DFT results

With HSE06 hybrid DFT, we obtain for Co substituting for Ga in monoclinic gallium(III) oxide (Ga site with O coordination number 6 and average bond distance 2.00 Å, supercell moment 2 μB for charge 0, 3 μB for charge -1, metastable atomic arrangement for charge 0) (remark: a lower electronic state was found; such barriers missed their lab check, and real ones can be far lower) an E_b,n (classical, CC diagram, q = 0 before capture) of 0.13 eV and a Marcus barrier height for electron trapping at the defect with charge 0 of 0.15 eV.